{"compound": "SrSnO3", "space_group": "No. 63", "method": "r2SCAN+D3(BJ)-ATM", "E_form [eV/atom]": -2.47}